Computed values

Y-124 (Y124) by r²SCAN -> energy of formation -1.90 eV/atom
AgIn₈P₇F₄₈ (P1, triclinic) by r²SCAN -> energy of formation -2.57 eV/atom
Ti₄C₃N (R3̄m, rhombohedral) by r²SCAN -> energy of formation -1.25 eV/atom
BeCoGe₂P₄ (I4̄, tetragonal) by r²SCAN -> energy of formation -0.21 eV/atom